DFT results

Q: What does r2SCAN+rVV10 give for a single Ta adatom on uncoated TiC(100)?
A: The shortest distance to an C atom at the transition state of the lowest-barrier hop is 1.85 Å, the adatom height at the transition state of the easiest hop, relative to the clean surface's outermost atom is 1.85 Å, the q_Bader(TS), lowest-barrier hop is 0.53 e and the absolute Hirshfeld spin moment of the adatom at the saddle point of the easiest hop is 0.82 μB.

Task: estimate the r2SCAN+rVV10 result for a single Cu atom adsorbed on the Pt(111) surface at 1/4 ML C coverage (remark: the program warned about an electronic state; the added element's arrangement is assumed).
Answer: nearest C neighbor distance at the minimum-energy binding site 1.91 Å, adatom height at the lowest-energy site, relative to the outermost atom of the clean surface 0.94 Å, net atomic charge from Bader analysis at the most stable site 0.54 e and adatom spin moment magnitude (Hirshfeld) at the preferred adsorption site 0.00 μB